Calculated properties

* 4H-SiC (P63mc), Ta on C's site, 4H polytype, quasi-cubic (k) C site, charge +3, Ta relaxed off the site, like an interstitial beside a vacancy: HSE06 (remark: from a small supercell, whose images affect the defect strongly) d(Ta–C) for the nearest C atom among the neighbours of Ta and of its original site 2.10 Å, longitudinal spring constant between tantalum and its nearest carbon atom among the neighbors of its relaxed and initial positions 13.5 eV/Å², distance r(Ta–C) for the 2nd to 3rd nearest of the C atoms adjacent to Ta or to its site before relaxation 2.12 Å, Ta–C bond-stretching force constant k (2nd–3rd closest C among the neighbours of Ta and of its original site) 12.1 eV/Å², tantalum–silicon separation (2 closest Si atoms neighbouring Ta or its initial position) 2.33 Å, Ta–Si stretching force constant for the 2 nearest Si atoms among the neighbors of Ta and of its initial site 19.1 eV/Å²